Within rev-vdW-DF2//r2SCAN+rVV10, the reaction N(g) → N(surface) on N-covered Cu(110) at a coverage of 16.7 N atoms/nm², starting from the clean surface (0.72 nm² cell) (remark: r2SCAN+rVV10 missed its lab check; a rebuilt layer, which a real surface needn't reach; the slab may be too thin) is found to have a mean energy change of the reaction on going from zero to this coverage of -4.26 eV.
The reaction O(surface) + 2 HBr(g) → 2 Br(surface) + H2O(g) on initially bare amorphous HfO2, after replacing 0.8 O per nm² by 2 Br each (1.20 nm² cell) was studied in RPBE//r2SCAN+rVV10 (remark: not checked against measurements; one patch of a glass that a learned potential made), where its mean energy change of the reaction on going from zero to this coverage equals -1.75 eV.